PBEsol predicts that a Si_As center in Ga3AlP2As2 (Amm2) (sublattice concentration 1/8) has a calculated largest Eg near the Fermi energy of 0.888 eV and a calculated HOMO-LUMO gap of 0.000 eV.